Simulation summary

Compound  Symmetry  Case  Method  Remark  Result
β-aluminum titanate  -  -  PBEsol+SOC  -  theoretical widest band gap in the vicinity of the Fermi level 3.014 eV; theoretical electronic gap between occupied and empty levels 3.014 eV
SrV4O10  P-1  -  DFT (PBEsol)  -  formation enthalpy -2.58 eV atom⁻¹
Ir5Rh3  Cmmm, #65  point defect Ag_{Rh} (next to 10 Ir and 2 Rh), 1 in every 12 substituted  DFT (PBEsol)  -  ΔE_sub 1.63 eV
HfScZn2(110) slab  P4/mmm, #123  slab thickness = 4.6 Å  optB88-vdW  -  density of states N(E) averaged over approximately EF ± 0.2 eV 1.372 states/eV per atom
BrCl3Cu2  Pm, #6  -  r2SCAN+D3(BJ)  -  a 6.909 angstrom; lattice parameter b 3.351 angstrom; c lattice constant 6.606 angstrom; crystallographic density Dx 3.904 g cm⁻³; avg. NN distance rNN 2.305 angstrom; mean nearest-neighbour (NN) distance of copper for a coordination number of 4 2.316 angstrom
As5Ga7Sb2  Cm, #8  point defect Si_{Sb} (site 1 of 2), 1 in every 6 substituted  r2SCAN+SOC  doubtful: it includes the strain energy of another functional's geometry  ΔE_sub 0.53 eV
Ca4HfNb3N8  R-3m  O substituting for N (next to 3 Ca and 3 Nb), 12.5% O  vdW-DF3-opt1  -  density of states N(E) averaged over approximately EF ± 0.4 eV 0.328 states/eV per atom
Hg6Cd2Se3STe4  Pm  -  PET-OMat-S (machine-learned potential)  -  arithmetic mean of the Voigt and Reuss shear moduli 13.62 GPa; VRH-averaged elastic modulus E 36.44 GPa; Γ-point frequency of the computational cell's topmost phonon branch 219.7 cm^-1; formation energy referenced to the R3m phases of Hg3CdSe2Te2 and Hg3CdS2Te2 -2.713 meV/atom; VRH Poisson's ratio 0.337; polycrystalline P-wave velocity 2.832 km/s
CuGaY2  P4/mmm, #123  -  HSE06 hybrid DFT  doubtful: it includes the strain energy of another functional's geometry  formation enthalpy -0.47 eV atom⁻¹
F4O2Rb2Te  I4/m, #87  point defect V_{Rb}^0, vs. pure elements, 36 atoms/cell  DFT (PBEsol)  -  ΔEf 5.60 eV
L12 TaRh3  Pm-3m  Mo substituting for Rh, 1 in 24  DFT (PBEsol)  -  ΔE_sub 1.19 eV
Ge3La8Se5  R-3m, #166  point defect V_{Se}^0 (site 2 of 3), vs. pure elements, 32 atoms/cell  r2SCAN+SOC  doubtful: it includes the strain energy of another functional's geometry  ΔEf 5.38 eV
NiSc3Zn2  C2/m, #12  point defect Fe_{Ni}, 1 in every 4 substituted  HSE06 hybrid DFT  -  ΔE_sub 1.73 eV
Co5CuTi4(110) slab  P4/mmm, #123  slab thickness = 8.4 Å  HSE06 hybrid DFT  -  density of states N(E) averaged over approximately EF ± 0.2 eV 0.367 states/eV per atom
Ge5Sc10Ta  Amm2, #38  far configuration  r2SCAN meta-GGA  -  density of states N(E) averaged over approximately EF ± 0.4 eV 0.716 states/eV per atom; pair interaction energy (negative = attractive) 0.225 eV
Ba2Ag3HgGa6  P-6m2  -  HSE12s  -  density of states N(E) averaged over approximately EF ± 0.4 eV 0.329 states/eV per atom